{"formula": "CoCu", "sg": "R-3m", "case": "at 2 GPa", "xc": "MACE-MPA-0 (machine-learned potential)", "enthalpy with the P3m1 phase taken as zero [meV per atom]": 73.91}